Computed values

(0 1 0) NaY₂ScS₄ surface (#12), 5.8 Å thick layer | vdW-DF-cx (remark: doubtful: it includes the strain energy of another functional's geometry) | specific surface energy: 1.26 J/m²